Simulation summary

amorphous SiO₂ bearing 4.1 OH groups per square nanometer, O atom (in C4H10O2Si; bonded to C and Si; one of 2 alike) of the adsorbed product of the step O-H* + O-Si(OEt)3* → (O)2Si(OEt)2* + EtOH (earlier: Si(OEt)4 binds at O-H and loses OEt as EtOH), coverage = 0.69/nm2 | r2SCAN ΔSCF on r2SCAN+rVV10 geometries (remark: its lab check passed, but had no case like this; one small patch, and a learned potential made the glass; the surface is metastable, as it has a lower form; the product may have lower forms) | O 1s XPS binding energy referred to the vacuum level of the surface before adsorption and calibrated to a single measured peak 538.09 eV | O 1s BE shift from the substrate signal -0.11 eV | initial-state component of the O 1s binding energy shift with respect to the substrate line -0.27 eV | final-state term of ΔEB(O 1s) relative to the substrate peak 0.16 eV
an interstitial O2 molecule in amorphous InGaZnO4 of low density (4.75 g/cm³), at a site beside a void where it rests at charge 0 as a triplet O2 molecule, with O bonded to no metal, and O bonded to no metal, Fermi level at the conduction band minimum, against O2 gas | DFT (r2SCAN) (remark: a learned potential made the glass; not checked against measurements, and a related check on crystals missed; without dispersion; one site in one model; in a larger cell the conduction band may take its electrons; includes a lasting rearrangement of the glass) | formation energy at charge -2 -0.25 eV